{"compound": "a-InGaZnO4 (low density, 5.24 g/cc)", "system": "In atom (neighbours O at 2.06, 2.08, 2.09, 2.15 and 2.16 Å; nearest metal Ga at 2.93 Å; 4.96 Å from the defect) at an O vacancy holding one H (charge 0; as H on metal; the missing O was bonded to 1 In, 1 Ga and 1 Zn; nearest metals Ga at 1.9 Å, Zn at 2.3 Å, In at 2.3 Å, Zn at 2.7 Å and In at 3.2 Å)", "method": "LAK on r²SCAN geometries", "remark": "not checked against measurements; a learned potential made the glass; it may ionize in a larger cell; the isotropic part lacks core polarization; this form is never the stable one in HSE06", "isotropic ¹¹⁵In hyperfine coupling [MHz]": 41.1, "principal ¹¹⁵In hyperfine value (smallest in size) [MHz]": 40.8, "principal ¹¹⁵In hyperfine value (middle in size) [MHz]": 41.1, "principal ¹¹⁵In hyperfine value (largest in size) [MHz]": 41.3}